## ReSSe [P6₃mc], pressure: 1 GPa
PBE+D3(BJ) results
a-axis lattice constant: 3.119 angstrom
c-axis length: 12.50 angstrom
mass density: 9.374 g/cm^3
mean nearest-neighbour distance: 2.435 angstrom
shortest Se–neighbor distance in the first coordination shell: 2.577 angstrom
largest Se–ligand distance in the first coordination shell: 2.577 angstrom

## La2ZnVO6 [P4/mmm]
PBEsol results
a-axis lattice constant: 3.846 angstrom
c-axis length: 7.923 angstrom
mass density: 6.944 g/cm^3
mean nearest-neighbour distance: 2.057 angstrom

## LaYO₃ (lanthanum yttriate) [P3m1], (0001) biaxial strain, ε = +1%
PBEsol results
a-axis lattice constant: 3.817 angstrom
c-axis length: 5.841 angstrom
mass density: 6.214 g/cm^3
mean nearest-neighbour distance: 2.310 angstrom
shortest La–neighbor distance in the first coordination shell: 2.338 angstrom
largest La–ligand distance in the first coordination shell: 2.588 angstrom

## RuO₂ (ruthenia) [P4₂/mnm]
PBEsol results
a-axis lattice constant: 4.466 angstrom
c-axis length: 3.092 angstrom
mass density: 7.166 g/cm^3
mean nearest-neighbour distance: 1.933 angstrom
shortest interatomic distance involving Ru: 1.933 angstrom
measured: a = 4.52, c = 3.12 Å (C4 (rutile) type), density = 6.97 g/cm³ (rutile)